Computed values

amorphous InGaO_x (In/Ga = 1/5), Ga atom (with a share of the trapped electrons; neighbours O at 1.88, 1.91 and 1.93 Å; nearest metal In at 2.66 Å; 1.38 Å from the defect) at an O vacancy (charge 0; the missing O was bonded to 1 In and 2 Ga; nearest metals Ga at 1.4 Å, In at 2.0 Å, Ga at 2.7 Å, Ga at 2.9 Å and Ga at 3.3 Å) / r2SCAN (remark: such values missed their lab check; a learned potential made the glass) / quadrupole coupling C_Q of ⁷¹Ga -16.8 MHz / field-gradient asymmetry η 0.56
amorphous In-Ga oxide (In:Ga = 1:2), Ga atom (bonded to 5 O; 2.69 Å from the defect) at an O vacancy holding two H (charge +2; as one H on metal and a hydroxyl; the missing O was bonded to 2 Ga; nearest metals Ga at 1.8 Å, Ga at 2.0 Å, Ga at 2.7 Å, In at 3.3 Å and In at 3.5 Å) / HSE06 on r2SCAN geometries (remark: such values missed their lab check; a learned potential made the glass) / quadrupole coupling C_Q of ⁷¹Ga 15.1 MHz